Calculated properties

Formula; Space group; System; Theory; Remark; Result
HF-loaded (6.1 per nm²) GaN(10-10) with one OH bound to each top Ga and one H bound to each top N; -; in-plane supercell area: 0.99 nm2; HSE06//r2SCAN+rVV10; a rebuilt layer, which a real surface needn't reach; vacuum-level shift ΔE_vac from the unmodified surface, with the slab-interior potential as reference -0.55 eV
alpha-cristobalite SiO2 (101) surface carrying 4.9 × 10¹⁴ single silanols/cm²; -; "band of the rock of CH2 bonded to C and Mo (mixed with the rock of CH3 bonded to C; one mode per cell) at the reacting site after the step O-MoCl4* + BEt3 → O-MoEtCl3* + BEt2Cl (earlier: MoCl5 binds at O-H and loses Cl as HCl), slab model with a cell area of 1.6 nm²"; rev-vdW-DF2; "such values missed their lab check in r2SCAN+rVV10; the product may have lower forms"; harm. freq. 744 1/cm
gallium arsenide; -; nearest-neighbor Ga_As–V_As pair, charge +2, spin 1/2, about Cs symmetry, nucleus: As with 4 Ga at 2.44 to 2.47 Å, 3.99 Å from the atom with the most spin, mean of 2 alike; DD-PBE0 on HSE06 geometries; probably depends on the cell's size; "quadrupole coupling constant e²qQ/h of ⁷⁵As 16.6 MHz; spin density integrated over the atom's Voronoi cell 0.067 electrons"
rearranged, initially bare monoclinic ZrO2(001) surface in which 5.6 O atoms per nm² have each been replaced by 2 Cl; -; in-plane supercell area: 1.07 nm2; r2SCAN+rVV10; a rebuilt layer, which a real surface needn't reach; "q_Cl from Bader charge analysis, averaged over added Cl with 2 Zr in the first coordination shell -0.65 e; d_Cl-Zr (avg.), added Cl bound to 2 Zr 2.594 Å"
H atom transfer from adsorbed CH3C(CH3)NCHCHN to the Al-terminated NiAl(100) surface, leaving CH3C(CH2)NCHCHN*; -; -; RPBE//rev-vdW-DF2; -; E_TS − E_IS, with the adsorbed reactant as initial state 1.03 eV
reaction HCOOH* → CHOH* + O* on Ru(0001) precovered with 1.3 hfac per nm²; -; 1.59 nm² cell, hfac: hexafluoroacetylacetonate; optB88-vdW//rev-vdW-DF2; "not checked against measurements; an adsorbed state may be short-lived"; reaction energy relative to isolated adsorbed species, without coadsorbate interactions -0.46 eV
nitrogen diffusion toward the stepped Mo(321) surface from below; -; weakest-bound N_ads of 3 per cell (5.4 atoms nm⁻²), starting 2.15–4.3 Å below the surface and ending in the first 2.15 Å below it, both at minimum-energy sites, coadsorbates staying on the surface; BEEF-vdW on rescaled rev-vdW-DF2 geometries; "not checked against measurements; a whole plane shifted sideways, so it may depend on the slab's size"; E_a (overall, without ZPE) 1.08 eV
Si2N2O; Cmc21; Ni on Si's site, charge -2, spin 1, about C1 symmetry, nucleus: Ni with 1 O at 1.88 Å and 3 N at 1.93 to 1.96 Å, part of the defect and with the most spin; PBEsol on HSE06 geometries; "not checked against measurements; the sign means little, as η is near 1"; eQV_zz/h for ⁶¹Ni 32.2 MHz
indium phosphide; -; nearest-neighbor O_P–V_In pair, charge -2, C3v symmetry, local vibrational mode: the 2nd highest of 2, in a phonon gap; DFT (r2SCAN); "its lab check passed, but had no case like this; the cell may be too small"; "harm. freq. 226 1/cm; harmonic mode frequency ω (64-site supercell, Brillouin zone sampled at one point) 237 1/cm; harmonic wavenumber after ¹⁶O → ¹⁸O isotopic substitution of the defect's oxygen 216 1/cm"
germanium impurity at the CSL Σ9 (221)[1-10] symmetric tilt boundary in fcc rhodium; -; Rh substitutional site, 3.6 Å off the boundary plane, 1 solute/0.87 nm²; DFT (r2SCAN); this method missed its lab check; segregation energy from substitutional solution in bulk rhodium (negative when the solute is bound) -0.04 eV
amorphous indium gallium zinc oxide with an atomic ratio of In:Ga:Zn = 2:1:1; -; "In atom (bonded to 5 O and 1 H; to 6 O without the defect; 1.93 Å from the defect) at an O vacancy holding two H (charge 0; as two H on metals; the missing O was bonded to 3 In; nearest metals In at 1.9 Å, In at 2.1 Å, In at 2.3 Å, In at 3.1 Å and Ga at 3.4 Å)"; DFT (r2SCAN); "such values missed their lab check, which had only other elements; a learned potential made the glass"; "¹¹⁵In C_Q -102 MHz; quadrupolar asymmetry parameter η_Q 0.52"
WS2 (monolayer); -; one impact of a neutral 5 eV H atom, normal incidence, impact parameter 0.49 Å to a topmost S and 1.42 Å to W at 1.6 Å below the top, T = 0 K, at maximum force on the projectile; PBEsol on r2SCAN geometries; "not checked against measurements; one trajectory, not a mean"; potential energy change ΔE_pot from the resting slab and far-off projectile 3.48 eV